Relaxed structures from a DFT study of an extra B atom in amorphous WSi2

They can include metastable forms, forms that only their symmetry keeps from distorting, and reference structures, such as a clean host or a free molecule. Many lattices were held, and may come from another functional. Learned potentials proposed many of the starting structures, and made any amorphous part.

A cell of the glass after its guest was taken out (72 Si and 36 W atoms), relaxed in r2SCAN:
108
Lattice="11.6505 0.2769 -0.0096 0.2803 11.5556 -0.0369 -0.0101 -0.035 11.7562" pbc="T T T"
Si 10.43 0.725 0.107
Si 7.944 1.069 0.098
Si 6.244 6.821 0.236
Si 2.384 9.539 0.258
Si 5.714 4.253 0.528
Si 5.051 10.902 0.65
W 11.644 3.061 0.734
Si 1.466 4.994 0.808
Si 11.374 9.632 0.832
Si 10.255 5.064 0.915
Si 8.759 7.527 0.886
Si 9.042 3.021 1.012
W 3.323 3.109 0.998
W 3.907 5.966 1.02
W 1.132 11.465 1.223
W 6.994 9.3 1.358
W 7.844 5.163 1.475
W 11.327 7.108 1.543
Si 9.266 10.367 1.555
Si 5.37 1.921 1.907
Si 2.107 7.468 1.907
Si 7.285 11.704 1.917
Si 3.234 0.626 2.057
Si 4.633 8.267 2.251
W 9.545 1.234 2.66
Si 1.522 2.329 2.651
Si 6.869 7.158 2.672
Si 2.325 9.78 2.78
W 5.559 4.158 3.006
Si 10.351 8.678 3
Si 10.945 3.584 3.188
Si 3.169 4.876 3.232
Si 8.01 3.302 3.287
Si 9.722 5.652 3.349
Si 0.855 5.641 3.431
Si 11.704 10.889 3.362
Si 6.076 10.211 3.609
W 3.857 2.387 3.978
W 8.624 10.094 3.974
W 6.535 1.212 4.112
W 0.948 8.078 4.094
W 1.918 0.376 4.237
W 7.303 5.522 4.492
Si 11.299 1.626 4.651
W 3.943 9.328 4.655
W 1.367 3.586 4.787
Si 2.971 7.005 4.97
Si 5.385 7.236 5.013
Si 9.031 0.733 5.114
Si 7.936 7.94 5.08
Si 4.349 0.243 5.278
Si 10.305 8.479 5.373
Si 6.09 3.317 5.53
W 4.273 5.015 5.579
Si 0.292 5.989 5.766
Si 7.249 10.985 5.796
Si 8.527 3.823 5.899
W 11.454 10.65 5.897
Si 10.864 3.927 6.088
W 9.448 6.195 6.213
Si 1.797 8.796 6.29
Si 3.16 2.788 6.419
Si 2.307 11.089 6.528
Si 5.519 9.196 6.571
W 0.635 1.729 6.94
W 7.586 1.729 7.005
Si 2.229 5.474 7.035
Si 9.356 11.053 7.223
W 6.764 7.086 7.253
W 3.709 7.692 7.392
Si 5.269 0.56 7.485
Si 9.91 2.16 7.898
Si 4.804 5.501 7.947
Si 8.894 8.133 7.951
Si 11.299 9.094 7.964
W 7.224 10.219 8.125
Si 11.53 11.579 8.222
Si 10.81 6.474 8.255
Si 6.506 3.396 8.507
W 8.951 4.434 8.481
Si 3.949 2.205 8.662
Si 11.701 3.657 8.71
Si 2.3 0.308 8.817
Si 1.606 7.824 8.775
Si 5.373 8.723 8.998
Si 2.089 5.196 9.408
Si 6.756 5.653 9.431
Si 6.746 1.088 9.472
Si 3.08 9.543 9.501
W 9.116 0.491 9.675
Si 9.461 9.595 9.829
W 4.859 11.459 9.913
W 4.587 4.221 10.036
Si 3.902 6.666 10.024
W 0.39 1.192 10.105
W 7.548 7.975 10.185
W 0.405 9.797 10.207
Si 9.983 2.997 10.384
W 11.378 5.471 10.436
Si 1.881 3.134 10.708
W 7.451 3.228 10.815
Si 8.763 5.691 10.783
Si 6.885 10.289 10.79
Si 10.893 7.856 10.895
Si 5.077 1.987 11.164
W 1.756 7.169 11.194
Si 2.618 0.887 11.388
W 4.622 8.632 11.39

A cell of the glass after its guest was taken out (72 Si and 36 W atoms), relaxed in r2SCAN:
108
Lattice="11.6505 0.2769 -0.0096 0.2803 11.5556 -0.0369 -0.0101 -0.035 11.7562" pbc="T T T"
Si 6.242 6.808 0.035
Si 10.454 0.725 0.132
Si 7.991 1.059 0.135
Si 2.403 9.517 0.325
Si 5.673 4.23 0.41
Si 5.091 10.911 0.62
W 11.678 3.117 0.716
Si 1.501 5.019 0.846
Si 10.204 5.089 0.857
Si 8.721 7.518 0.859
Si 11.368 9.613 0.862
Si 9.091 3.02 1.018
W 3.31 3.085 1.061
W 3.994 5.993 1.169
W 7.796 5.117 1.334
W 1.126 11.438 1.28
W 6.954 9.273 1.379
W 11.325 7.115 1.548
Si 9.244 10.285 1.576
Si 5.376 1.911 1.919
Si 7.301 11.65 1.921
Si 2.095 7.456 1.951
Si 3.242 0.598 2.057
Si 4.538 8.482 2.262
Si 6.276 6.88 2.485
W 9.528 1.217 2.645
Si 1.474 2.271 2.647
W 5.455 4.269 2.874
Si 2.276 9.761 2.853
Si 10.259 8.572 3.07
Si 7.983 3.303 3.228
Si 10.905 3.595 3.166
Si 9.651 5.706 3.188
Si 3.048 4.841 3.291
Si 11.636 10.859 3.402
Si 0.762 5.619 3.495
Si 6.093 10.154 3.659
W 3.779 2.389 3.953
W 8.664 10.179 4.004
W 6.576 1.221 4.058
W 0.918 8.056 4.139
W 1.93 0.363 4.253
W 7.326 5.621 4.325
Si 11.301 1.622 4.661
W 1.252 3.496 4.793
W 3.926 9.389 4.75
Si 3.011 7.016 4.936
Si 9.003 0.873 5.135
Si 7.764 8.032 5.146
Si 4.393 0.264 5.229
Si 5.44 7.165 5.228
Si 5.949 3.256 5.262
Si 10.223 8.548 5.435
W 4.145 4.949 5.627
Si 8.718 3.827 5.652
Si 7.246 11.108 5.819
Si 0.21 5.98 5.852
W 11.499 10.644 5.932
Si 1.814 8.737 6.323
Si 10.901 4.019 6.384
W 9.282 6.402 6.395
Si 3.095 2.764 6.456
Si 5.791 9.074 6.548
Si 2.377 11.012 6.515
W 6.811 4.912 6.826
W 0.702 1.655 6.964
W 7.578 1.939 7.035
Si 2.213 5.611 7.118
Si 9.395 11.123 7.197
Si 5.241 0.661 7.44
W 3.797 7.72 7.38
Si 9.959 2.113 7.879
Si 8.787 8.439 7.896
Si 11.32 9.113 8.018
Si 4.742 5.43 8.083
W 7.239 10.508 8.152
Si 10.83 6.582 8.307
Si 11.559 11.564 8.261
Si 7.556 6.461 8.495
W 9.072 4.378 8.555
Si 3.917 2.193 8.731
Si 6.326 3.564 8.741
Si 0.095 3.354 8.776
Si 1.652 7.774 8.768
Si 2.291 0.179 8.853
Si 5.492 8.847 8.993
Si 6.739 1.179 9.442
Si 2.012 5.228 9.439
Si 3.164 9.464 9.472
W 9.147 0.52 9.692
Si 9.601 9.637 9.856
W 4.871 11.458 9.902
Si 3.998 6.707 9.981
W 0.44 1.169 10.143
W 4.227 4.147 10.186
W 7.63 8.156 10.239
W 0.501 9.802 10.248
Si 10.045 2.943 10.424
W 11.367 5.497 10.482
Si 1.908 3.116 10.713
Si 8.669 5.733 10.666
W 7.52 3.198 10.83
Si 10.91 7.876 10.908
Si 7.068 10.488 10.861
Si 5.09 1.954 11.21
W 1.801 7.175 11.203
Si 2.628 0.862 11.416
W 4.62 8.636 11.4

A cell of the glass after its guest was taken out (72 Si and 36 W atoms), relaxed in r2SCAN:
108
Lattice="11.6505 0.2769 -0.0096 0.2803 11.5556 -0.0369 -0.0101 -0.035 11.7562" pbc="T T T"
Si 10.413 0.758 0.126
Si 7.921 1.107 0.133
Si 2.385 9.544 0.265
Si 6.282 6.914 0.361
Si 5.691 4.24 0.545
Si 5.102 10.953 0.617
W 11.614 3.069 0.743
Si 1.495 5.003 0.815
Si 8.808 7.55 0.813
Si 11.379 9.633 0.84
Si 10.235 5.086 0.942
W 3.31 3.103 1.01
Si 9.023 3.054 1.033
W 3.997 6.03 1.15
W 1.121 11.474 1.241
W 6.992 9.336 1.351
W 7.825 5.179 1.534
W 11.339 7.12 1.542
Si 9.289 10.372 1.579
Si 5.317 1.783 1.907
Si 2.11 7.485 1.915
Si 3.202 0.605 2.035
Si 7.318 11.698 1.962
Si 4.638 8.456 2.283
Si 1.495 2.329 2.649
W 9.547 1.242 2.652
Si 7.285 7.384 2.782
Si 2.318 9.773 2.777
W 5.544 3.968 2.994
Si 10.374 8.692 3.027
Si 10.939 3.592 3.208
Si 3.094 4.698 3.186
Si 7.991 3.304 3.324
Si 9.739 5.666 3.366
Si 11.693 10.893 3.366
Si 0.851 5.66 3.465
Si 5.033 6.371 3.539
Si 6.026 10.194 3.674
W 3.803 2.287 3.982
W 8.557 10.059 3.98
W 6.554 1.199 4.144
W 0.958 8.078 4.126
W 1.909 0.369 4.237
W 7.293 5.558 4.451
Si 11.273 1.618 4.661
W 3.81 9.52 4.737
W 1.338 3.569 4.804
Si 3.136 7.134 4.974
Si 9.017 0.714 5.108
Si 7.785 7.931 5.189
Si 4.392 0.271 5.327
Si 10.226 8.48 5.377
Si 6.07 3.343 5.534
W 4.188 4.976 5.556
Si 0.288 6.007 5.803
Si 7.208 10.993 5.836
Si 8.497 3.855 5.887
W 11.437 10.641 5.91
Si 10.851 3.932 6.105
W 9.425 6.194 6.253
Si 1.759 8.728 6.333
Si 3.157 2.776 6.415
Si 5.645 9.011 6.381
Si 2.299 11.027 6.522
W 0.636 1.712 6.935
W 7.585 1.755 7.019
Si 2.247 5.544 7.071
Si 9.354 11.077 7.219
W 6.827 7.106 7.412
W 3.77 7.705 7.383
Si 5.28 0.557 7.521
Si 9.9 2.161 7.904
Si 4.85 5.497 7.89
Si 8.949 8.179 7.96
Si 11.346 9.084 7.979
W 7.274 10.221 8.155
Si 11.508 11.575 8.234
Si 10.837 6.477 8.269
Si 6.494 3.438 8.499
W 8.931 4.441 8.481
Si 3.94 2.223 8.661
Si 11.673 3.66 8.705
Si 2.294 0.309 8.802
Si 1.659 7.807 8.781
Si 5.377 8.812 8.996
Si 2.101 5.212 9.434
Si 6.742 1.138 9.458
Si 6.712 5.657 9.518
Si 3.071 9.565 9.515
W 9.092 0.479 9.711
Si 9.47 9.581 9.865
W 4.868 11.461 9.899
Si 3.951 6.684 10.018
W 0.381 1.192 10.105
W 4.569 4.229 10.054
W 7.531 7.974 10.217
W 0.43 9.802 10.208
Si 9.973 3.006 10.398
W 11.378 5.457 10.455
Si 1.856 3.155 10.717
W 7.438 3.252 10.824
Si 8.74 5.677 10.799
Si 7.057 10.413 10.758
Si 10.974 7.857 10.886
Si 5.087 1.986 11.174
W 1.79 7.169 11.199
Si 2.602 0.897 11.378
W 4.63 8.651 11.408
